Calculated properties

Task: estimate the HISS result for intermetallic Au$_{2}$CuSn [R3m].
Answer: density of states within about 0.4 eV of the Fermi energy 0.254 states/eV per atom, Hill-averaged shear modulus G$_{H}$ 8.82 GPa, Young's modulus (Voigt–Reuss–Hill average) 25.65 GPa, elastic stiffness constant C$_{11}$ 126.0 GPa, elastic stiffness constant C$_{12}$ 87.39 GPa and elastic stiffness constant C$_{13}$ 65.74 GPa

Task: estimate the r²SCAN result for SrSnO$_{3}$ (strontium tin oxide) [Cmcm].
Answer: formation energy per atom -2.4 eV/atom